Computed values

r2SCAN gives AlYSi<sub>2</sub> (P-3m1) a density of 3.63 g/cm³, an energy above competing phases of 13 meV/atom, a cohesive energy of 4.75 eV/atom and a states at Fermi level of 0.26 per eV per atom. r2SCAN predicts that Sr<sub>15</sub>Ba<sub>4</sub>O<sub>19</sub> (P-1) has a hole self-trapping energy of 0.51 eV and a depth of the self-trapped hole's level of 1.11 eV. VASP (HSE06 single points, Freysoldt) gives fourfold vacancy beside Sn in HfO2 at Δμ(O) = −3 eV a depth of the first electron of 2.55 eV, a relaxation energy of the first electron of 1.80 eV and an optical depth of the first electron of 4.35 eV. r2SCAN+rVV10 predicts that CuCaC (C2/m) (no spin) has a formation energy of 0.0 eV/atom.